DFT results

ZnHo$_{2}$BaO$_{5}$ in Pnma, #62 by revPBE -> formation energy -2.72 eV per atom
Ti$_{4}$AlN$_{3}$ MAX phase by rVV10 -> elastic constant C33 362 GPa, elastic constant C44 156 GPa, elastic constant C66 147 GPa
Co$_{3}$O$_{4}$ (cobalt(II,III) oxide) in Fd$\bar{3}$m, #227 by HSE06+D3 (remark: D3 may have made this false) -> elastic constant C33 332 GPa, elastic constant C44 122 GPa, elastic constant C66 122 GPa
Sn$_{2}$ZnSr$_{2}$OS$_{6}$ in P$\bar{4}$2$_{1}$m, #113 by BEEF-vdW -> lattice constant a 9.826 Å, lattice constant c 6.464 Å; vs experiment: a = 9.664, c = 6.33 Å (tetragonal)
Pb$_{2}$RbCl$_{5}$ in P2$_{1}$/c, #14 by optB86b-vdW -> volume 27.9 Å³ per atom
Al$_{4}$BaSe$_{7}$ in Pc, #7, geometry: r2SCAN-rVV10 by r2SCANh -> calculated least direct gap 3.48 eV
senarmontite (antimony trioxide) by HSE06 -> calculated band gap 4.55 eV; vs experiment: band gap 4.2 eV (senarmontite)
LiAlPO$_{5}$H in P$\bar{1}$, #2 by revPBE (remark: of the electrons alone, at long wavelengths) -> refractive index 1.65, birefringence 0.0317; vs experiment: refractive index 1.629 (at 589 nm, middle principal value)